First-principles data

Compound  Space group  Method  Remark  E_f [eV atom⁻¹]  measured
Cu2AgAl2  #166  PET-OMat-S (machine-learned potential)  -  0.0  -
Pt8In2Te  #123  SevenNet-0 (machine-learned potential)  -  -0.3  -
rocksalt NbC  #225  PBEsol  -  -0.6  formation enthalpy = -138.1 kJ/mol, or -0.7157 eV/atom (cubic, 298 K)
Cu2GePSb  #99  PBE  -  0.1  -
ordered ZnTe0.5Se0.5  #156  r2SCAN  -  -0.7  -
Pd3As2Se2  C2/m  PBEsol  -  -0.3  -
CoIr3Ni2Si3  P3m1  vdW-DF-C09  doubtful: it includes the strain energy of another functional's geometry  -0.1  -
TiPtS2Se2  #10  LDA  -  -0.8  -
MoSeTe  #6  optB88-vdW  -  -0.4  -
Li2CoCr3O8  #2  PBE+U  -  -2.1  -
Ti5MoAl10  P4mm  PET-OMat-S (machine-learned potential)  -  -0.4  -
ScWSiGe  #26  PBEsol  -  -0.3  -
HfNbO4  #119  PBEsol  doubtful: it includes the strain energy of another functional's geometry  -3.0  -
HfZrNiSi2  I-4m2  SevenNet-l3i5 (machine-learned potential)  -  -0.5  -
TaMoSe2Te2  #187  rev-vdW-DF2  -  -0.4  -
Au5HBr4  I4/mmm  r²SCAN+D3(BJ)  -  0.0  -